Simulation summary

AlPt2Ga (#139) was studied in PET-OMat-S (machine-learned potential), where its formation enthalpy equals -0.7 eV per atom.

Within r2SCAN+rVV10, Ba4CuPdO6 (#12) is found to have a formation enthalpy of -2.3 eV per atom.

Ca3Mg3Zn2 (P-62m) was studied in PET-OMAD-S (machine-learned potential), where its formation enthalpy equals -0.1 eV per atom.

Y2MoO6 (#121) was studied in HSE06 hybrid DFT, where its formation enthalpy equals -3.0 eV per atom.

Ga2Al2N3Sb (#35) was studied in r2SCAN meta-GGA, where its formation enthalpy equals -0.3 eV per atom.

Within LAK, LuPdSi (#194) is found to have a formation enthalpy of -0.8 eV per atom.

Within r2SCAN-L, ScTiN (#187) is found to have a formation enthalpy of -1.2 eV per atom.

Within MACE-MPA-0 (machine-learned potential), In2GaAlP3Bi (#8) is found to have a formation enthalpy of -0.2 eV per atom.

Within PET-OMat-S (machine-learned potential), CaMgGe (#129) is found to have a formation enthalpy of -0.5 eV per atom.

Within DFT-LDA, CaLaZn4 (#216) is found to have a formation enthalpy of -0.3 eV per atom.

CaMg2Sb2 (#164) was studied in DFT (PBEsol), where its formation enthalpy equals -0.7 eV per atom.

Within DFT (PBEsol), MgPtZn (#38) is found to have a formation enthalpy of -0.6 eV per atom.

TiNbIr6 (#123) was studied in OFR2, where its formation enthalpy equals -0.7 eV per atom.

BaCuP (P63/mmc) was studied in PET-MAD-S 1.6 (machine-learned potential), where its formation enthalpy equals -0.9 eV per atom.

Within HSE06 hybrid DFT, lanthana (#148) (remark: doubtful: it includes the strain energy of another functional's geometry) is found to have a formation enthalpy of -3.5 eV per atom. Experimentally, La2O3 (A-type hexagonal, P-3m1) has a formation enthalpy of -1793.7 kJ/mol, or -3.7181 eV/atom.

In2SbSe (#123) was studied in DFT (PBEsol), where its formation enthalpy equals -0.3 eV per atom.